Calculated properties

Within DFT (r2SCAN), O_i in a-Ga-Zn-O (Ga:Zn = 5:1) (defect of charge -1, oxygen–gallium bonds 1.89, 1.90 and 2.16 Å long) (remark: a learned potential made the glass) is found to have a Bader charge on that O atom of -1.24 e.
Within DFT (r2SCAN), O_i in a-Ga-Zn-O (Ga:Zn = 1:5) (charge -1, with O bonded to Zn at 1.94 Å, Zn at 2.02 Å, Zn at 2.07 Å, Zn at 2.11 Å) (remark: a learned potential made the glass) is found to have a Bader charge on that O atom of -1.12 e.
Within DFT (r2SCAN), interstitial O in amorphous In-Zn oxide (In:Zn = 2:1) (charge -1, with O bonded to Zn at 1.95 Å, Zn at 2.01 Å, In at 2.21 Å, In at 2.35 Å) (remark: a learned potential made the glass) is found to have a Bader charge on that O atom of -1.15 e.
O_i in a-In-Ga-O (In:Ga = 2:1) (defect of charge -1, oxygen–indium bonds 2.17, 2.19 and 2.41 Å long) was studied in DFT (r2SCAN) (remark: a learned potential made the glass; a lower form of another sort isn't counted), where its Bader charge on that O atom equals -1.00 e.